According to PBEsol0, LaLuAl$_2$O$_6$ (I-42m) ((001) in-plane biaxial strain of +3%, no out-of-plane cell relaxation) has a theoretical minimum direct band gap of 6.139 eV. According to PET-OMat-S (machine-learned potential), HfTi2W3N6 (P3m1) has a cell volume per atom of 10.3 A^3/atom. According to PET-OMat-S (machine-learned potential), Co$_4$OsN$_4$ (P-43m) has a lowest optical-branch frequency at the BZ center (negative for an imaginary mode) of 63.00 1/cm. According to rev-vdW-DF2, Ga$_2$NCl (P-6m2) (2 GPa) has a ΔV/V of -7.489 %. According to mBJ, ordered HfSn$_{0.5}$Si$_{0.5}$O$_4$ (Cmm2) has a theoretical electronic band gap of 4.81 eV. According to MACE-MPA-0+D3(BJ) (machine-learned potential), ordered Mg$_{0.25}$Cd$_{0.5}$Hg$_{0.25}$S (Cm) has a G$_H$ of 13.89 GPa and a VRH-averaged elastic modulus E of 38.57 GPa. According to r²SCAN, CoPt$_3$Si$_8$ (Cmmm) (at the lattice parameters of CoNi$_3$Si$_8$) has a theoretical electronic band gap of 0.00 eV. At the GFN1-xTB (tight binding) level, Ru (Im-3m) (4 GPa) shows an enthalpy relative to hcp of 583.1 meV atom⁻¹. At the MEAM (force field) level, hcp Ir (+2% isotropic strain within the (0001) plane) shows a lowest optical-branch frequency at the BZ center (negative for an imaginary mode) of 146.2 1/cm. At the rSCAN level, Hf$_3$Si$_5$C$_8$ (P-4) shows a cell volume per atom of 12.2 A^3/atom. According to PET-OMat-S (machine-learned potential), fcc Fe (Fm-3m) has a G$_H$ of 100.1 GPa, a VRH-averaged elastic modulus E of 230.1 GPa, a c$_{11}$ of 169.6 GPa, a c$_{12}$ of 79.46 GPa, a c$_{44}$ of 169.3 GPa and a ν (Hill average) of 0.150. As measured, it has a Young's modulus of 120 GPa (austenite (fcc), 1185 K, dynamic technique), a C11 of 154 GPa (fcc, 1428 K), a C12 of 122 GPa (fcc, 1428 K) and a C44 of 77 GPa (fcc, 1428 K). As measured, Fe (Im-3m) has a shear modulus of 80 GPa (average value for common material) and a Poisson's ratio of 0.293 (293 K, soft). At the HSE06 level, ordered Sn$_{0.25}$Ge$_{0.75}$ (P3m1) (remark: doubtful: the k-points may have missed a band edge, or a crossing of bands) shows a theoretical electronic band gap of 0.24 eV. At the PET-MAD-S 1.6 (machine-learned potential) level, Zr$_4$CN$_3$ (Pm-3m) (-3% isotropic strain within the (001) plane) shows a cell volume per atom of 11.8 A^3/atom. At the MACE-MPA-0+D3(BJ) (machine-learned potential) level, cubic SrTiO3 (Pm-3m) shows a formation energy of -3.39 eV atom⁻¹. In the lab, SrTiO3 (Pm-3m) shows a formation enthalpy of -397 kcal/mol (perovskite, 298 K). According to LDA, Cs$_5$Sr$_2$As$_3$ (I4/mmm) has a theoretical electronic band gap of 0.00 eV. According to PBE, NiAl$_2$ (P-3m1) has an average DOS within approximately ±0.2 eV of the Fermi level of 0.405 states/eV per atom.